Calculated properties

- am-InGaZnO4, nearest metal to an H on metal at an O vacancy holding two H (charge 0): LAK ΔSCF on r2SCAN geometries (remark: not checked against measurements; a learned potential made the glass; some sites include a lasting rearrangement of the glass) mean Ga 2p core-level binding-energy shift over 7 Ga sites (relative to the Ga mean in the defect-free film) 0.08 eV, Ga 2p BE shift vs. the defect-free film's Ga mean (lowest of 7 Ga sites) -0.31 eV, maximum ΔEB(Ga 2p) over 7 Ga-occupied sites, referenced to the mean for Ga in the defect-free film 0.28 eV, site-to-site variation (1σ) in the Ga 2p core-level shift across the 7 sites where the atom in question is Ga 0.22 eV, mean In 3d core-level binding-energy shift over 8 In sites (relative to the In mean in the defect-free film) 0.04 eV, In 3d BE shift vs. the defect-free film's In mean (lowest of 8 In sites) -0.21 eV
- alpha-quartz SiO2 (P3221), Nb on Si's site: r2SCAN (remark: the spin is unsure) no. of unpaired e⁻ (charge +1) 0.0, no. of unpaired e⁻ (charge 0) 1, no. of unpaired e⁻ (charge -1) 0.0, no. of unpaired e⁻ (charge -2) 1, μ_Nb in the PAW sphere at defect charge state q = 0 0.71 Bohr magnetons, μ_Nb in the PAW sphere at defect charge state q = -2 0.66 Bohr magnetons